First-principles data

- Mg30NiO32Zn in P4/mmm: r2SCAN+U rigidity modulus 132 GPa, Young modulus 314 GPa, lateral contraction ratio ν 0.19, mass per unit volume 3.81 g/cm³, bulk modulus 169 GPa, elastic anisotropy (universal index) 0.16